DFT results

## α-cristobalite SiO2(101) with 4.9 Q3 silanols (single Si-OH) per nm², reaction O-MoOCl3* + H2O + H2O → O-MoOCl2(OH)* + HCl + H2O (co-reactant's ligand exchange; following O-H* + MoOCl4 → O-MoOCl3* + HCl; the grafted Mo is bonded to one O of the surface), A = 1.63 nm² per surface cell
ωB97M-V//r²SCAN+rVV10 results
remark: r2SCAN+rVV10 missed its lab check on barriers; a lower path may exist; no saddle was found
activation energy from the adsorbed state: 1.57 eV